Calculated properties

* pristine Mo(110), reaction MoOCl4 → MoCl4* + O* at a full inhibitor layer of butanal (bound by butanal → C4H7O* + ½ H2; 5.9 per nm²), 1.54 nm² cell, gas at 10 Pa: transition-state theory on rev-vdW-DF2//r2SCAN+rVV10 (remark: not checked against measurements; an unconfirmed saddle; each molecule is taken to wait as the bound ion; its electronic state is in doubt; the adsorbed precursor is ionized, so this holds only at about one per cell; with estimated vibrations) Arrhenius activation energy of the reaction from the adsorbed state (400 °C) 2.34 eV, log10 of the rate constant of the reaction from the adsorbed state in s⁻¹ (400 °C) -5.3, log10 of the forward rate per site in s⁻¹, ignoring the reverse reaction (400 °C) -6.4
* H-covered AlN(0001)-2×2 with N adatoms, neutral Y atom on Al's site, 1.00 nm² cell: r2SCAN+rVV10 change in the cell's outward dipole (with Y in the top atomic layer (a covered site), from the slab with Y in the fifth atomic layer) -0.33 e Å, change in the cell's outward dipole (with Y in the top atomic layer (a site that bears an adatom), from the slab with Y in the fifth atomic layer) 0.20 e Å, change in the cell's outward dipole (with Y in the third atomic layer, from the slab with Y in the fifth atomic layer) 0.07 e Å